First-principles data

tetragonal Nb2Se(0 0 1) slab [P4/nmm]
functional: r²SCAN+rVV10
surface energy: 0.3 J/m²

triclinic HgTeO3(1 0 -1) slab [P-1]
functional: r²SCAN
surface energy: 0.2 J/m²

tetragonal AgCd2AlS4(1 0 1) slab [I-42m]
functional: r²SCAN
surface energy: 0.5 J/m²

orthorhombic NiIrGe2(0 0 1) slab [Pmn2_1], non-spin-polarized
functional: r²SCAN
surface energy: 1.7 J/m²